First-principles data

| compound | symmetry | system | theory | remark | result |
|---|---|---|---|---|---|
| Mg in place of one Ru atom in the top plane of the Ru(10-10) surface | - | - | BEEF-vdW on rescaled rev-vdW-DF2 geometries | the same calculation in rev-vdW-DF2 missed its lab check on pure metals | substitution energy (Mg taken from solid Mg, Ru returned to solid Ru) -1.05 eV; segregation energy (from the like site 4.6 Å deep, negative if this site is favored) -1.62 eV |
| cubic La4CoCd | F-43m | r2SCAN structure | r2SCAN | - | product ρλ of resistivity and mean free path (constant mean free path) 44.2 ×10⁻¹⁶ Ω m² |
| amorphous InGaZnO_x (In/Ga/Zn molar ratio 4/2/3) | - | O atom (bonded to 3 In and 1 Zn; to 3 In without the defect; 3.03 Å from the defect) at an O vacancy holding one H (charge -1; as H on metal; the missing O was bonded to 1 In, 1 Ga and 2 Zn; nearest metals Zn at 1.6 Å, In at 2.0 Å, In at 2.2 Å, Zn at 2.3 Å and Ga at 3.0 Å) | LAK on r²SCAN geometries | such values missed their lab check; a learned potential made the glass; it may ionize in a larger cell; metals trap two of the electrons, and in HSE06 such forms are almost never as stable as charge +1 | quadrupole coupling C_Q of ¹⁷O 3.30 MHz |
| W(C6H6)2 (solid) | - | molecular crystal, space group Pa-3, 4 formula units per primitive cell, hypothetical packing copied from the Cr analogue | PBE0-D4//rev-vdW-DF2 | the same calculation in rev-vdW-DF2 missed its lab check on differences between like compounds; melting and decomposition are ignored; this method overstates metal-organics' vapor pressures, on average over tenfold; the crystal wasn't fully relaxed | log10 of the vapor pressure in Pa (25 °C) -0.7; log10 of the vapor pressure in Pa (100 °C) 2.3; log10 of the vapor pressure in Pa (150 °C) 3.7; log10 of the vapor pressure in Pa (200 °C) 4.7; sublimation temperature at a vapor pressure of 1 Torr 368 K |
| Zn_Si defect 4.2 Å beneath the Si-terminated MnP-type RhSi(011) surface | - | axes b < a < c | rev-vdW-DF2 | - | height of Zn above the clean surface's top atoms -4.25 Å; displacement of Zn from the lattice site 0.09 Å; distance from Zn to the nearest Rh 2.48 Å; distance from Zn to the nearest Si 2.66 Å; Bader charge of Zn 0.33 e; largest displacement of a host atom 0.14 Å |
| a-HfO2 slab with 6.7 surface OH per nm² | - | inhibitor layer of butylamine (bound by BuNH2 + OH* → C4H10N* + H2O), 1.19 nm² cell | ωB97M-V//r²SCAN+rVV10 | r2SCAN+rVV10 missed its lab check on layers' densities and losses; one patch of a glass that a learned potential made; the full layer is unfavourable at 200 °C and 100 Pa | saturation coverage (until sites run out or further molecules gain over 0.5 eV less than the first) 4.2 molecules per nm² |
| tetragonal P4mm BaTiO3(001) ferroelectric capacitor with Pt(001) electrodes under short-circuit boundary conditions | - | 17 cation planes thick, ending in TiO2, fcc Pt strained to fit the film, abrupt single-domain model | RPBE on r²SCAN+rVV10 geometries | not checked against measurements; carriers spilled into the film in r2SCAN+rVV10, so barriers and fields reflect a pinned band edge, not the interface | out-of-plane electric field in the film (negative if it opposes the polarization) -1.7 MV/cm |
| sphalerite-structure AlN:(Mg,Mo) with 25 at.% Mg and 8.33 at.% Mo relative to all cations | - | stress-free, one quasi-random Al32Mg12Mo4N48 cell | r²SCAN+rVV10 | - | volume per cation site 22.44 Å³ |
| glassy InGaZnO4 | - | O atom (bonded to 1 Ga and 2 Zn; to 1 Ga and 3 Zn without the defect; 3.01 Å from the defect) at interstitial H (charge +1; as a hydroxyl; nearest metals Ga at 2.3 Å, Zn at 2.4 Å, Zn at 2.6 Å, In at 2.8 Å and In at 2.8 Å) | r2SCAN | not checked against measurements; a learned potential made the glass; includes a lasting rearrangement of the glass; without the cell's charged background, about 0.2 eV higher per unit of positive charge; with the core hole its sign may differ | initial-state O 1s binding-energy shift (relative to its element's mean in the defect-free film) -0.57 eV; initial-state O 1s binding-energy shift (relative to the same atom without the defect) -0.75 eV |
| AlN with 41.7% cation-site Sc doping in the layered-hexagonal (h-BN-type) phase, layers held planar | - | stress-free, one quasi-random Al28Sc20N48 cell | LDA | not checked against measurements | energy relative to the wurtzite phase -4.0 meV per formula unit |
| reaction GeF(NH2)3(g) + e⁻ → Ge(NH2)3⁺(g) + F⁻(g) + e⁻ | - | - | r²SCAN-D4//ωB97X-D3(BJ) | not checked against measurements | thermochemical threshold energy at 0 K 8.38 eV |
| otherwise clean Si(001)-2×1, with one Sb atom just under the site | - | reaction H* + H* → H2(g) (recombinative desorption) at neighbouring atoms of two dimers in one row (Si-H and Si-H), 2.36 nm² cell | r²SCAN+rVV10 | this method missed its lab check on barriers | activation barrier 2.20 eV; reverse barrier (from the adsorbed products) 0.19 eV |
| 4-formula-unit SrTiO3 perovskite supercell with 1 Cd substituted for Sr | - | stress-free, space group Cm, pseudocubic axes a ≤ b ≤ c, single domain at 0 K and fixed strain | r²SCAN+rVV10 with PBEsol's Born charges and ε∞ | this method missed its lab check; a very soft mode makes the permittivity uncertain along one axis; functionals disagree over twofold along one direction; functionals disagree on how polar it is; the cell is polar, so this may be a frozen ferroelectric's response; omits the quantum motion that keeps real SrTiO3 non-polar | mean static permittivity 950; static permittivity along a 2490; static permittivity along b 139; static permittivity along c 216 |
| InCp adsorbed on bare β-Ga2O3(010) | - | coverage 0.73 per nm², intact | ωB97M-V//r²SCAN+rVV10 | not checked against measurements; partly dissociated, with a bond stretched by over 18%; the surface is metastable, as it has a lower form | adsorption energy (negative if bound) -2.32 eV |
| CH3Br on Mo(111) | - | - | detailed balance with unit sticking on rev-vdW-DF2 | this method missed its lab check on binding energies | log10 of the desorption rate constant in s⁻¹ (200 °C) 7.3; log10 of the desorption rate constant in s⁻¹ (300 °C) 8.6; log10 of the desorption rate constant in s⁻¹ (400 °C) 9.4 |
| amorphous Al2O3 between TiN(001) electrodes with 5.2 more O per nm² | - | O atom (bonded to 1 Al at 1.81 Å and 2 Ti at 1.88 to 1.97 Å; 3.0 Å from the defect's centre; 1.8 Å into the amorphous Al2O3 from the electrode's outer plane) at interstitial O (2.1 Å into the amorphous Al2O3 from the electrode's outer plane) in a stack | PBEsol ΔSCF on r²SCAN geometries | atoms' shifts narrowly missed their lab check; one small model of the interface; the stack has a lower, rebuilt form; includes a wider rearrangement of the stack; atoms move off their sites; the oxide's binding energies are probably too high | core-level O 1s binding energy (from the Fermi level, calibrated to one measured line) 530.32 eV |
| exchange reaction NbI5(g) + Zn(C2H5)2(g) → Nb(C2H5)I4(g) + Zn(C2H5)I(g) | - | - | PW6B95-D3(BJ)//ωB97X-D3(BJ) | not checked against measurements | reaction enthalpy at 298 K -65.2 kJ/mol |
| gas-phase reaction MoOF4 + Si(OH)2(OSiH3)2 → Mo(OSi(OH)(OSiH3)2)(OH)F4 | - | second reactant: a molecular model of a geminal silanol; surface modeled: silica | ωB97M-V//ωB97X-D3(BJ) | not checked against measurements | activation enthalpy at 298 K (from separated reactants, singlet path) 86.9 kJ/mol |
| otherwise clean Ge(001)-2×1 with an in-plane strain of +1.5% | - | reaction SiH2* → SiH* + H* (decomposition of an adsorbed fragment; the group's H moves to a surface Ge atom that is bonded to its site) bridging neighbouring atoms of two dimers in one row (Ge and Ge), 2.64 nm² cell | HSE06-D3(BJ)//r²SCAN+rVV10 | not checked against measurements | reaction energy (to the product, at the best site found) -0.39 eV |
| wurtzite ZnO doped with Mg (50% of all cation sites), with the dopants restricted to alternating c-planes | - | stress-free, Zn24Mg24O48 cell, lowest unconstrained path found for polarization reversal in 48 formula units | HSE06 on r²SCAN+rVV10 geometries | not checked against measurements; its saddle is one of uniform reversal | switching barrier 48.1 meV per formula unit |
| reaction Ni(CH2CHCH2)(Cp)* → Ni(Cp)* + CH2CHCH2* on Al/Ni-terminated NiAl(110) | - | - | RPBE//rev-vdW-DF2 | DFT didn't follow the whole path | energy of the transition state relative to the gas-phase reactant 1.99 eV |
| lone Mo adatom at a square-microfaceted A step on Rh(111) | - | - | transition-state theory on PBEsol | the same calculation in r2SCAN+rVV10 missed its lab check on barriers; the adatom is metastable, as it's lower once it enters or rearranges the surface | rate per path of hopping along the step's foot (25 °C) 0.014 s⁻¹; rate per path of hopping along the step's foot (100 °C) 11 s⁻¹; rate per path of hopping along the step's foot (250 °C) 23000 s⁻¹; rate per path of hopping along the step's foot (400 °C) 1.6e+06 s⁻¹ |
| O vacancy near the interface of HfO2/SiO2 on Si(001) (model 2) | - | 0.8 Å into the amorphous SiO2 from interface 1, the upper (001) face of Si against SiO2, total charge 0, reaction: Si-Si + H2O → Si-OH + H-Si | r2SCAN | one path at one site in one model; only H's modes are counted, with one too many at the saddle; not checked against measurements | zero-point correction to the forward barrier (with hydrogen) -0.062 eV; zero-point correction to the forward barrier (with deuterium) -0.044 eV; zero-point correction to the reverse barrier (with hydrogen) 0.034 eV; zero-point correction to the reverse barrier (with deuterium) 0.024 eV; zero-point correction to the reaction energy (with hydrogen) -0.096 eV; zero-point correction to the reaction energy (with deuterium) -0.068 eV |
| L12 scandium trialuminide | Pm-3m | - | rev-vdW-DF2 | - | highest phonon frequency, without LO-TO splitting 332 cm-1; zero-point energy 0.044 eV/atom; vibrational entropy at 298 K per mole of formula units 96.1 J/(mol K) |